Simulation summary

crystal, space group, theory, formation energy [eV/atom]
Ag6La2Sr, P6/mmm, DFT-r2SCAN, -0.28